Calculated properties

A suspended (11-20)-oriented film, 0.21 nm in thickness, of intermetallic Al3Ir [P63/mmc] (1 monolayer, 300 K, transport along [0001]) was studied in r²SCAN (remark: not checked against measurements; partly reconstructed from the ideal cut), where its ballistic conductance per width equals 2.17 G₀/nm, its ballistic conductance per cross-sectional area equals 0.786 ×10¹⁵ S/m², its ratio to the bulk's ballistic conductance per area equals 2.36 and its ratio to the bulk's conductivity (at the same constant relaxation time) equals 2.08. Within PBEsol, a suspended (111)-oriented film, 1.13 nm in thickness, of platinum (Pt) [Fm-3m] (5 atomic planes, ordered array of 7.5 F adatoms per nm² on the upper surface, at 300 K, current flow in the [1-21] direction) (remark: not checked against measurements) is found to have a ballistic conductance per width (Fermi level shifted by -0.2 eV) of 23.2 G₀/nm, a ballistic conductance per width (Fermi level shifted by -0.1 eV) of 23.1 G₀/nm, a ballistic conductance per width (Fermi level shifted by +0.1 eV) of 19.5 G₀/nm and a ballistic conductance per width (Fermi level shifted by +0.2 eV) of 17.1 G₀/nm. Within r²SCAN, a suspended (101)-oriented film, 1.19 nm in thickness, of molybdenum disilicide (MoSi2) [I4/mmm] (12-atomic-layer slab, both surfaces Si-terminated, unrelaxed spacing of 0.99 Å to the subsurface Mo layer, ordered H adlayer (7.4 atoms/nm²) on the top surface, T = 300 K, transport along [010]) (remark: not checked against measurements) is found to have a ballistic conductance per width of 4.71 G₀/nm, a ballistic conductance per cross-sectional area of 0.308 ×10¹⁵ S/m², a ratio to the bulk's ballistic conductance per area of 2.84, a ratio to the bulk's conductivity (at the same constant relaxation time) of 1.91 and a ratio to the clean film's ballistic conductance (along the same crystal direction) of 0.630. Within RPBE on rescaled r2SCAN geometries, a free-standing 3.21 nm thick (001) film of Al3Ti [I4/mmm] (D022 structure, 15 atomic layers, both faces Al-terminated, 300 K, current along [010]) (remark: not checked against measurements) is found to have a ballistic conductance per width of 16.4 G₀/nm, a ballistic conductance per cross-sectional area of 0.392 ×10¹⁵ S/m², a ratio to the bulk's ballistic conductance per area of 0.730 and a ratio to the bulk's conductivity (at the same constant relaxation time) of 0.608.